K₂InBiCl₆ in R3 | MACE-MPA-0 (machine-learned potential) | lowest optical phonon frequency at Γ (imaginary shown as negative) 45.30 1/cm
Ta₂Re₄Mo in C2/m | GGA-PBEsol | lowest optical phonon frequency at Γ (imaginary shown as negative) 109.2 1/cm
ordered MgSe₀.₁₂₅Te₀.₈₇₅ in Fmm2 | MACE-MPA-0 (machine-learned potential) | lowest optical phonon frequency at Γ (imaginary shown as negative) 42.54 1/cm
matlockite-type CaFCl, +2.4% (001) biaxial strain | PET-OMAD-S (machine-learned potential) | lowest optical phonon frequency at Γ (imaginary shown as negative) 120.8 1/cm
RbKNaSb in P63mc | SevenNet-l3i5 (machine-learned potential) | lowest optical phonon frequency at Γ (imaginary shown as negative) 34.16 1/cm
Sc2Fe17 in R-3m | MACE-MPA-0 (machine-learned potential) | lowest optical phonon frequency at Γ (imaginary shown as negative) 82.84 1/cm
MgPbSSe in R3m | GGA-PBEsol | lowest optical phonon frequency at Γ (imaginary shown as negative) 74.25 1/cm
LaAlP2O6 in R-3m | MACE-MPA-0 (machine-learned potential) | lowest optical phonon frequency at Γ (imaginary shown as negative) -57.09 1/cm
ScTiCo₂ in P4/mmm | PET-OMat-S (machine-learned potential) | lowest optical phonon frequency at Γ (imaginary shown as negative) 140.6 1/cm
Fe3CoMnNi in P4mm | PET-OMat-S (machine-learned potential) | lowest optical phonon frequency at Γ (imaginary shown as negative) 134.8 1/cm
Hf₄Fe₃Zn in P4/mmm | SevenNet-l3i5 (machine-learned potential) | lowest optical phonon frequency at Γ (imaginary shown as negative) 29.75 1/cm
Y₂Os₂CGe₂ in C2/m | MACE-MPA-0 (machine-learned potential) | lowest optical phonon frequency at Γ (imaginary shown as negative) 72.69 1/cm
Hf3Pd2In3 in P-62m | PET-MAD-S 1.6 (machine-learned potential) | lowest optical phonon frequency at Γ (imaginary shown as negative) 78.38 1/cm
Ti₄CoPt in P4/mmm | MACE-MPA-0 (machine-learned potential) | lowest optical phonon frequency at Γ (imaginary shown as negative) 93.60 1/cm
TaMn₃Pd₁₂ in P4/mmm | SevenNet-0 (machine-learned potential) | lowest optical phonon frequency at Γ (imaginary shown as negative) 41.68 1/cm
beta-brass (CuZn) in Pm-3m, -1.5% biaxial strain in the (111) plane | LDA | lowest optical phonon frequency at Γ (imaginary shown as negative) 231.9 1/cm
RbMgAgTe₂ in I4̄m2 | AM05 | lowest optical phonon frequency at Γ (imaginary shown as negative) 44.82 1/cm
Mo₃Co₃Ag₂ in Pmm2 | SevenNet-l3i5 (machine-learned potential) | lowest optical phonon frequency at Γ (imaginary shown as negative) 52.53 1/cm
PtCuSn₆ in R3̄ | r²SCAN | lowest optical phonon frequency at Γ (imaginary shown as negative) 34.73 1/cm
Y₃In₃Si in Imm2 | PET-OMat-S (machine-learned potential) | lowest optical phonon frequency at Γ (imaginary shown as negative) 41.00 1/cm
Ca₂HgO₃ in P3̄m1 | PBEsol+D3(BJ) | lowest optical phonon frequency at Γ (imaginary shown as negative) 97.66 1/cm
MgCdPbSnTe₄ in P2/m | MACE-MPA-0 (machine-learned potential) | lowest optical phonon frequency at Γ (imaginary shown as negative) 30.87 1/cm
WCo2Ni in I-4m2 | EAM (force field) | lowest optical phonon frequency at Γ (imaginary shown as negative) 123.3 1/cm
Fe₂Cr₃O₁₂ in P2₁/c | CHGNet 0.3.0 (machine-learned potential) (remark: not the ground state) | lowest optical phonon frequency at Γ (imaginary shown as negative) 41.05 1/cm
SnSe, 2D sheet, under an in-plane biaxial strain of +3% | SevenNet-0 (machine-learned potential) | lowest optical phonon frequency at Γ (imaginary shown as negative) 42.28 1/cm
RbLiPtF₆ in P312 | AM05 | lowest optical phonon frequency at Γ (imaginary shown as negative) 59.47 1/cm
Al₆N₃As₂P in Cm | PET-MAD-S 1.6 (machine-learned potential) | lowest optical phonon frequency at Γ (imaginary shown as negative) 103.9 1/cm
Cu2FeAlO4 in P-3m1 | rigid-ion Morse (force field) | lowest optical phonon frequency at Γ (imaginary shown as negative) -76.12 1/cm
HfPd₂Cu in P4/mmm | PET-MAD-S 1.6 (machine-learned potential) | lowest optical phonon frequency at Γ (imaginary shown as negative) 105.4 1/cm
ordered In₀.₅Ga₀.₅Sb in R3̄m | LDA | lowest optical phonon frequency at Γ (imaginary shown as negative) 67.39 1/cm
Rb₂NaBi in P6₃/mmc | BEEF-vdW (remark: doubtful: the result may have an error that comes from the set-up or the analysis) | lowest optical phonon frequency at Γ (imaginary shown as negative) -32.77 1/cm
Ru₆Cd₅P in Immm | GGA-PBEsol | lowest optical phonon frequency at Γ (imaginary shown as negative) 44.01 1/cm